Task: estimate the rev-vdW-DF2 result for the zirconium tin telluride ZrSnTe (P4/nmm, #129).
Answer: volume 24.3 Å3/atom

Q: What does r2SCAN, for the best-conducting or the mean polarisation give for intermetallic CaPdPb (P-62m, #189) (remark: above a zero of ε1 at 0.90 eV that is too damped to count)?
A: The lowest plasmon energy for the most conductive or the average polarisation is 10.29 eV.

Task: estimate the r2SCAN+rVV10 result for SrPbZnI6 (P1).
Answer: volume 42.0 Å3/atom

Q: What does the Bethe-Salpeter equation (on r2SCAN's bands) give for zircon-type yttrium vanadate (gap: G0W0)?
A: The BSE binding energy of the lowest singlet exciton is 1.250 eV, the energy of the first non-dark singlet exciton relative to the lowest singlet is 265 meV and the singlet–triplet exchange splitting of the lowest exciton is 414.4 meV.

Q: What does HSE06 hybrid DFT give for CsIO3 (caesium iodate) (R3m, #160)?
A: The enthalpy of formation is -0.87 eV atom⁻¹.
Experimentally, CsIO3 (phase not stated) has a formation enthalpy of -525.9 kJ/mol (298 K).

Task: estimate the r2SCAN meta-GGA result for the cesium sodium tantalum oxide Cs3Na2TaO5 (P-1, #2).
Answer: mass per unit volume 5.54 g/cm^3, decomposition energy ΔE_d (compound minus competing phases) 39 meV atom⁻¹ and atomization energy per atom 4.50 eV atom⁻¹

Q: What does the Bethe-Salpeter equation (on r2SCAN's bands, from G0W0's gap) give for Al5AsO9 (P-3)?
A: The calculated first bright exciton energy (based on the G0W0 gap) is 6.05 eV.

Task: estimate the r2SCAN+rVV10 result for CaHBr (calcium hydride bromide) (P4/nmm, #129).
Answer: enthalpy of formation -1.55 eV atom⁻¹

Q: What does r2SCAN meta-GGA give for intermetallic YPd (Pm-3m, #221)?
A: The volume is 21.4 Å3/atom.

Task: estimate the r2SCAN meta-GGA result for the gold scandium oxide AuScO2 (P63/mmc, #194).
Answer: calculated VBM–CBM gap 2.24 eV

Task: estimate the HSE06 hybrid DFT result for K2TeO3 (potassium tellurate(IV)) (P63, #173).
Answer: calculated minimum direct band gap 5.34 eV

Q: What does r2SCAN+rVV10 give for the platinum cadmium arsenide Pt5CdAs (P4/mmm, #123)?
A: The net spin moment is 0.00 μ_B/atom.

Task: estimate the r2SCAN+rVV10 result for BeSiTe4Tl2 (I-42m, #121).
Answer: net spin moment 0.00 μ_B/atom

Q: What does PBEsol with the coupling to phonons give for Cr3Si-type HgTi3?
A: The γ is 12.10 mJ/(mol K²).

Task: estimate the HSE06 hybrid DFT result for Sc2Te3 (Fddd).
Answer: calculated VBM–CBM gap 0.60 eV

Q: What does r2SCAN+rVV10, from the Fermi surface give for the potassium molybdenum selenide KMo3Se9 (P1, #1)?
A: The ⟨ω_p⟩ is 1.81 eV.